Computed values

Sc6Pb5 in Ibam (r2SCAN structure, axes c < a < b) was studied in LAK + Boltzmann transport with a constant mean free path (remark: not checked against measurements), where its [ρ(B) − ρ(0)]/ρ(0) (orbital, B ⊥ J, mean of three axes, Bλ = 100 T nm) equals 4.7 %, its [ρ(B) − ρ(0)]/ρ(0) (orbital, B ⊥ J, mean of three axes, Bλ = 1000 T nm) equals 99 %, its three-axis-averaged longitudinal orbital magnetoresistance at Bλ = 100 T·nm equals 2.1 % and its three-axis-averaged longitudinal orbital magnetoresistance at Bλ = 1000 T·nm equals 26 %.
Within r2SCAN + Boltzmann transport with a constant mean free path, HfBeSi in P63/mmc (r2SCAN structure) (remark: not checked against measurements) is found to have a [ρ(B) − ρ(0)]/ρ(0) (orbital, B ⊥ J, mean of three axes, Bλ = 100 T nm) of 8.8 %, a [ρ(B) − ρ(0)]/ρ(0) (orbital, B ⊥ J, mean of three axes, Bλ = 1000 T nm) of 170 %, a three-axis-averaged longitudinal orbital magnetoresistance at Bλ = 100 T·nm of 5.8 % and a three-axis-averaged longitudinal orbital magnetoresistance at Bλ = 1000 T·nm of 62 %.
Within r2SCAN + SOC + Boltzmann transport with a constant mean free path, Mg3Ni2Ga in Fd-3m (r²SCAN geometry) (remark: not checked against measurements) is found to have a [ρ(B) − ρ(0)]/ρ(0) (orbital, B ⊥ J, mean of three axes, Bλ = 100 T nm) of 6.6 %, a [ρ(B) − ρ(0)]/ρ(0) (orbital, B ⊥ J, mean of three axes, Bλ = 1000 T nm) of 96 %, a three-axis-averaged longitudinal orbital magnetoresistance at Bλ = 100 T·nm of 4.0 % and a three-axis-averaged longitudinal orbital magnetoresistance at Bλ = 1000 T·nm of 40 %.
ZrPdSi in Pnma (DFT-r2SCAN optimised structure, b_0 < a_0 < c_0) was studied in LAK + Boltzmann transport with a constant mean free path (remark: not checked against measurements; its Fermi surface is small, so slight doping could change this greatly), where its [ρ(B) − ρ(0)]/ρ(0) (orbital, B ⊥ J, mean of three axes, Bλ = 100 T nm) equals 4.6 %, its [ρ(B) − ρ(0)]/ρ(0) (orbital, B ⊥ J, mean of three axes, Bλ = 1000 T nm) equals 150 %, its three-axis-averaged longitudinal orbital magnetoresistance at Bλ = 100 T·nm equals 0.94 % and its three-axis-averaged longitudinal orbital magnetoresistance at Bλ = 1000 T·nm equals 15 %.
LaPtGa in Pnma (DFT-r2SCAN optimised structure, b_0 < a_0 < c_0) was studied in r2SCAN + SOC + Boltzmann transport with a constant mean free path (remark: not checked against measurements), where its [ρ(B) − ρ(0)]/ρ(0) (orbital, B ⊥ J, mean of three axes, Bλ = 100 T nm) equals 3.7 %, its [ρ(B) − ρ(0)]/ρ(0) (orbital, B ⊥ J, mean of three axes, Bλ = 1000 T nm) equals 78 %, its three-axis-averaged longitudinal orbital magnetoresistance at Bλ = 100 T·nm equals 1.4 % and its three-axis-averaged longitudinal orbital magnetoresistance at Bλ = 1000 T·nm equals 26 %.
Within r2SCAN + Boltzmann transport with a constant mean free path, LiRhAl2 in Fm-3m (r²SCAN geometry) (remark: not checked against measurements) is found to have a [ρ(B) − ρ(0)]/ρ(0) (orbital, B ⊥ J, mean of three axes, Bλ = 100 T nm) of 0.37 %, a [ρ(B) − ρ(0)]/ρ(0) (orbital, B ⊥ J, mean of three axes, Bλ = 1000 T nm) of 15 %, a three-axis-averaged longitudinal orbital magnetoresistance at Bλ = 100 T·nm of 0.23 % and a three-axis-averaged longitudinal orbital magnetoresistance at Bλ = 1000 T·nm of 9.6 %.
YB4 in P4/mbm (r²SCAN geometry) was studied in r2SCAN + SOC + Boltzmann transport with a constant mean free path (remark: not checked against measurements), where its [ρ(B) − ρ(0)]/ρ(0) (orbital, B ⊥ J, mean of three axes, Bλ = 100 T nm) equals 4.4 %, its [ρ(B) − ρ(0)]/ρ(0) (orbital, B ⊥ J, mean of three axes, Bλ = 1000 T nm) equals 110 %, its three-axis-averaged longitudinal orbital magnetoresistance at Bλ = 100 T·nm equals 1.7 % and its three-axis-averaged longitudinal orbital magnetoresistance at Bλ = 1000 T·nm equals 23 %.
Within PBEsol + Boltzmann transport with a constant mean free path, rock-salt ScS (r²SCAN geometry) (remark: not checked against measurements) is found to have a [ρ(B) − ρ(0)]/ρ(0) (orbital, B ⊥ J, mean of three axes, Bλ = 100 T nm) of 0.74 %, a [ρ(B) − ρ(0)]/ρ(0) (orbital, B ⊥ J, mean of three axes, Bλ = 1000 T nm) of 11 %, a three-axis-averaged longitudinal orbital magnetoresistance at Bλ = 100 T·nm of 0.47 % and a three-axis-averaged longitudinal orbital magnetoresistance at Bλ = 1000 T·nm of 3.7 %.